Formula	Symmetry	Case	Method	Debye temperature from elastic constants [K]	experiment
RuP₂	#58	lattice fixed to that of RuAs₂	r2SCAN	571.3	-
PbSiO₃	#63	-	PBE+D3(BJ)	445.7	-
NbTaC₂	#123	-	r2SCAN	664.9	-
NaMgF₃	#221	-	PET-MAD-S 1.6 (machine-learned potential)	589.9	-
CaMg₂Bi₂	#164	-	PBE	213.1	-
LuNbO4	P2/c	-	PBEsol	431.4	-
orthorhombic InS	#58	-	LDA	238.0	-
LiAu3O2	R-3m	-	LDA	102.1	-
alpha-PbO2-type GeO₂	-	-	PBEsol	727.8	GeO2 (amorphous): Debye temperature = 307 K (from elastic constants, sound velocities)
Hf₂N₂Se	#164	-	r2SCAN	397.1	-
W₂SiC	#123	lattice fixed to that of Ta₂SiC	PBE	309.5	-
In₃Al₂GaSb₃As₃	#8	-	PET-MAD-S 1.6 (machine-learned potential)	242.4	-
LiBiSCl₂	#63	-	PBE+D3(BJ)	247.7	-
TlKAs₂F₁₂	#2	-	PBEsol	160.7	-
Zn2PI	P3m1	-	LDA	215.1	-
Mg4HgO5	Immm	-	LDA	548.6	-